DFT results

Compound, Space group, System, Functional, Remark, Result
CuMgY, P6̄2m, "Lu substituting for Y, 5.56% Lu-doped", optB88-vdW, -, density of states within about 0.4 eV of the Fermi energy 0.830 states/eV per atom
Al₂AsInP₂, I4̄m2, -, DFT-r2SCAN, -, mh* (harmonic average over directions) 0.282 m0
Ga₃SSeTe, Cm, "2D sheet, 1 monolayer", DFT-r2SCAN, doubtful, ionization potential 5.46 eV
RhPt3, I4/mmm, "Ir substituting for Rh, 1 in 8", DFT-PBEsol, -, substitutional energy 0.29 eV
CuAl2-type Ta2Ni, I4/mcm, "Mg substituting for Ta, 1 in 16", r2SCAN+rVV10, -, density of states within about 0.4 eV of the Fermi energy 0.838 states/eV per atom
Al₃AsGa₃N₅, P3m1, "neutral Al vacancy (site 3 of 3), 48-atom cell, chemical potentials of the pure elements", DFT-PBEsol, doubtful, energy of formation -1.59 eV
ferroelectric LiNbO3, R3c, "Te substituting for Nb, 7.14% Te", DFT-r2SCAN, -, cell spin magnetic moment 1 μ_B; largest local magnetic moment (spin contribution) 0.151 μ_B
C₅Mo₂Si₃, Imm2, "(010)-oriented surface, 15.3 Å thick film", HSE12s, -, density of states within about 0.2 eV of the Fermi energy 0.267 states/eV per atom
CoMn₂Sb, F4̄3m, "neutral Co-on-Mn antisite defect (next to 4 Mn and 4 Sb), supercell size: 32 atoms", DFT (LDA), doubtful, cell spin magnetic moment 34.01 μ_B
Br₃ClMgRb₂, Immm, -, DFT-PBEsol, -, V/N 31.7 Å3/atom
Al₅RhW₂, P4/mmm, "neutral Al vacancy (next to 6 Al, 2 Rh and 4 W), supercell size: 32 atoms", MS-PBEl, -, density of states within about 0.4 eV of the Fermi energy 0.621 states/eV per atom
HfIrPdSc, F4̄3m, -, vdW-DF-C09, doubtful: it includes the strain energy of another functional's geometry, ΔHf -0.93 eV atom⁻¹
Ga₄S₃Se, C2/m, -, r2SCAN+D3(BJ)-ATM, -, mh* (harmonic average over directions) 0.444 m0
Ba3Sr, P-6m2, "(11-20) surface, 4.3 Å film", HSEsol, -, density of states within about 0.2 eV of the Fermi energy 1.702 states/eV per atom
Ca₂GeRhSn, C2/m, "(010)-oriented surface, 8.8 Å thick film", PET-MAD-S 1.6 (machine-learned potential), -, specific surface energy 1.03 J/m^2
C₄Ge₂Si₅Sn, Pm, "neutral Si vacancy (site 3 of 5), supercell size: 24 atoms", HISS+SOC, -, density of states within about 0.4 eV of the Fermi energy 0.103 states/eV per atom